Simulation summary

## Ho-Ni-Rh compound Ho$_{4}$NiRh$_{3}$ [Pmmm, orthorhombic], (001) surface plane, no spin
DFT (r2SCAN) results
E$_{surf}$: 1.3 J/m2

## vanadium boride (V$_{3}$B$_{2}$) [P4/mbm, tetragonal], (201) surface plane
DFT (r2SCAN) results
work function Φ: 4.5 eV

## LaNi4Ga [P-6m2], (11-22) surface, no spin
DFT (r2SCAN) results
E$_{surf}$: 1.6 J/m2

## Ti-Fe-Al compound Ti$_{6}$Fe$_{7}$Al$_{17}$ [Fm$\bar{3}$m, cubic]
DFT (r2SCAN) results
calculated electronic band gap: 0.0 eV

## stannite copper cadmium germanium selenide [I$\bar{4}$2m, tetragonal]
DFT (r2SCAN) results
net magnetic moment μ: 0.0 μB/atom

## pyrochlore yttrium iridate
DFT (r2SCAN) results
atomic volume: 12 Å³ per atom

## strontium zirconium nickel arsenide (SrZrNi$_{2}$As$_{2}$) [P6$_{3}$/mmc, hexagonal]
r²SCAN+rVV10 results
calculated electronic band gap: 0.0 eV

## CS$_{2}$O$_{3}$F$_{2}$ [P3$_{1}$21, trigonal], (01$\bar{1}$1) surface plane
r²SCAN+D4 results
E$_{surf}$: 0.1 J/m2